Computed values

crystal; symmetry; system; theory; result; measured
MoCu3; Fm-3m; -; LDA+SOC; density of states within about 0.2 eV of the Fermi energy 0.777 states/eV per atom; -
VGe2W3; P4/mmm; -; r²SCAN+SOC; density of states within about 0.2 eV of the Fermi energy 0.582 states/eV per atom; -
SbRh3; Pm-3m; -1.2% biaxial strain in the (001) plane; HISS; "density of states within about 0.2 eV of the Fermi energy 0.212 states/eV per atom; average band velocity magnitude at EF 5.183 10⁵ m/s; strain energy per atom 5.817 meV/atom; average in-plane stress (tensile positive) -5.372 GPa"; -
rhombohedral LaFeO3; -; +1.2% biaxial strain in the (0001) plane; r2SCAN meta-GGA; "density of states within about 0.2 eV of the Fermi energy 0.134 states/eV per atom; DOS spin polarization near EF -15.55 %; highest spin magnetic moment among all atomic sites 4.066 μB; strain energy per atom 3.696 meV/atom; average in-plane stress (tensile positive) 4.161 GPa"; unstrained LaFeO3 (Pnma): ordered moment 4.6 μB (for Fe)